Calculations on RhCa₄Ba₂ in I4/mmm, #139 with r²SCAN yield a magnetization M of 0.15 μ_B/atom. Calculations on WOCl₃ in P4₂/mnm, #136 with r2SCAN+U+rVV10 yield a magnetization M of 0.00 μ_B/atom.